DFT results

formula; space group; system; theory; remark; transition level above valence band (0/-1) [eV]; transition level below conduction band (0/-1) [eV]
In3AlAs4; P-43m; Mn-for-In substitution (MnIn), an ordered alloy; r2SCAN+rVV10 with HSE06 band edges; "not converged with the cell's size; spin-orbit coupling matters here, and is left out; less sure for a partly filled d or f shell; this method missed its lab check"; 0.31; 0.73
galena (PbS); Fm-3m; Sb on S's site; r2SCAN+rVV10 with HSE06 band edges + a hydrogenic model with r2SCAN's band mass; "spin-orbit coupling matters here, and is left out; this method missed its lab check"; 0.00; 0.80